Calculated properties

The neutral point defect V_Cd in Al₂CdCsP₃ (Ama2) was studied in r²SCAN, where its change of the net moment by a vacancy equals 0.00 μB.